Computed values

the aqueous equilibrium [Ce(H2O)8]³⁺ + C6H12NO4⁻ ⇌ [Ce(C6H12NO4)(H2O)4]²⁺ + 4 H2O (ligand, in any protonation state: bicinate) was studied in r²SCAN-D4/SMD//B3LYP-D4 with 12 explicit outer waters (remark: the same calculation in ωB97M-V/SMD missed its lab check; the method's mean absolute error on like measurements is 2.9 log units; Ce's f orbital was held fixed, which can move it by several kJ/mol), where its decadic logarithm of the complexation constant at 25 °C equals 8.6.
the formation of [Co(C2H8N2)2(H2O)2]³⁺ from [Co(C2H8N2)(H2O)4]³⁺ and C2H8N2 in aqueous solution with release of 2 H2O (ligand, in any protonation state: ethylenediamine) was studied in ωB97M-V/C-PCM//B3LYP-D4 with no outer waters (remark: the same calculation in ωB97M-V/SMD missed its lab check), where its decadic logarithm of the complexation constant at 25 °C equals 28.8.
[Sc(H2O)7]³⁺(aq) + C6H5O7³⁻(aq) ⇌ [Sc(C6H5O7)(H2O)4](aq) + 3 H2O (ligand, in any protonation state: citrate) was studied in ωB97M-V/SMD//B3LYP-D4 with no outer waters (remark: this method missed its lab check; the method's mean absolute error on like measurements is 9.3 log units), where its decadic logarithm of the complexation constant at 25 °C equals 31.5 and its standard reaction Gibbs energy at 25 °C equals -179.8 kJ mol⁻¹.
Within r²SCAN-D4/SMD//B3LYP-D4 with 12 explicit outer waters, the aqueous equilibrium [Sc(H2PO4)(H2O)5]²⁺ + H2PO4⁻ ⇌ [Sc(H2PO4)2(H2O)4]⁺ + H2O (ligand, in any protonation state: phosphate) (remark: the same calculation in ωB97M-V/SMD missed its lab check; the method's mean absolute error on like measurements is 2.9 log units) is found to have a decadic logarithm of the complexation constant at 25 °C of 2.4.